Simulation summary

PBEsol gives In6 Mo1 O12 (R3̄) a static k value of 84.3.
PBEsol gives AgInSe2 (P42/m) (remark: doubtful: it relaxed to a cell whose proportions differ from the given one's by over 8%) a static k value of 6.9. Experiment gives AgInSe2 (I-42d) a static permittivity of 11.94 (in the basal plane, 300 K, infrared reflectivity).
PBEsol predicts that ZnAl₂O₄ (zinc aluminate) (Cmcm) has a static k value of 15.7. In experiments on ZnAl2O4 (Fd-3m), the static permittivity is 8.5 (ceramic, at 12.3 GHz).
PBEsol predicts that Al1 Cs1 Se2 (C2/c) has a static k value of 8.1.
PBEsol predicts that RbBaRhF6 (F-43m) has a static k value of 12.8.
r2SCAN gives KAlO2 (Pbca) a static k value of 7.5.
PBEsol predicts that SrNiH6 (R-3m) has a static k value of 14.4.
PBEsol predicts that α-boron trioxide (started as P31) has a static k value of 5.6. When B2O3 (amorphous) is measured, the static permittivity is 3.2 (trace sodium oxide impurity).
PBEsol predicts that matlockite-type BaFBr has a static k value of 9.0.
r2SCAN predicts that Ge2 Hf1 N8 Si3 (Cc) has a static k value of 9.2.